{"formula": "W3VHf2", "sg": "P4/mmm, #123", "xc": "GGA-PBEsol", "volume [Å³ per atom]": 17}
{"formula": "Nb2Zr2Ge3", "sg": "C2/m, #12", "case": "+2.25% biaxial strain in the (001) plane", "xc": "LDA", "computed energy band gap [eV]": 0.0}
{"formula": "Pb2Mn2Ba", "sg": "I4/mmm, #139", "xc": "WC", "N(E) within ~0.2 eV of EF [states/eV per atom]": 0.412, "largest local magnetic moment (spin contribution) [μB]": 3.656}
{"formula": "Zr4TiN5", "sg": "C2/m", "case": "on the lattice of Zr4TiO5", "xc": "r²SCAN", "computed energy band gap [eV]": 0.0}
{"formula": "SrMnIrAs2", "sg": "F222", "case": "+1.6% uniaxial strain along [001], other dimensions held", "xc": "optPBE-vdW", "magnetic moment [μ_B/atom]": 0.0}
{"formula": "Au5Os4", "sg": "I4/mmm, #139", "xc": "r²SCAN", "computed energy band gap [eV]": 0.0}
{"formula": "ordered GeSe0.25Te0.75", "sg": "Cm, #8", "xc": "GW (G0W0 from HSE06)", "computed energy band gap [eV]": 0.5}
{"formula": "PuB12", "sg": "Fm-3m, #225", "case": "+3% uniaxial strain along [001]", "xc": "GGA-PBEsol", "magnetic moment [μ_B/atom]": 0.3}